CuAg4(101) [I4/m], 10.0 Å slab by HSE06 (remark: doubtful: it includes the strain energy of another functional's geometry) → surface energy 1.00 J/m²